Rb2NaCrF6 (No. 225) by r²SCAN+U → net moment 0.30 μB per atom